AlBN2 (space group Pm); r2SCAN meta-GGA; formation energy: -1.1 eV per atom
Sc4Si3 (space group Pnma); r2SCAN meta-GGA (remark: the magnetic order is undecided); net magnetic moment: 0.1 μB per atom
BaMgO2 (space group P4/nmm); r2SCAN meta-GGA; net magnetic moment: 0.0 μB per atom
In2CrO3 (space group P2_1/c); r2SCAN+U; volume: 15 Å³ per atom
NbBe12 (space group Fm-3c); r2SCAN meta-GGA; calculated band gap: 0.0 eV [observed: NbBe12 (I4/mmm): band gap 0 eV (metallic, no gap)]
HgAs2 (space group P41212); HSE06 hybrid DFT; calculated least direct gap: 0.70 eV; calculated band gap with spin-orbit coupling: 0.68 eV; density: 7.08 g/cm³; energy above competing phases: 2 meV/atom
Mg5P2Te2 (space group P4_2/nmc); r2SCAN+rVV10; volume: 27 Å³ per atom
Co3RhSi2 (space group R-3m); r2SCAN meta-GGA (remark: the magnetic order is undecided); net magnetic moment: 0.0 μB per atom